| Formula | Case | Theory | Remark | Shortest bond from adsorbate C to surface O [Å] |
|---|---|---|---|---|
| benzene adsorbed on bare RuO2(110) | coverage 0.85 per nm², intact | vdW-DF2 | - | 1.47 |
| C2H2 on Ir(111) with one fcc-hollow O per four surface Ir atoms in a (2×2) arrangement | coverage 0.98 per nm², intact | RPBE | a bond of the surface opens | 1.27 |